r²SCAN+U+rVV10 run on cobalt manganese oxide Co3MnO8 (space group R-3m), T = 300 K finished: frequency below which heat is carried (50%) = 118 cm-1, frequency below which heat is carried (90%) = 282 cm-1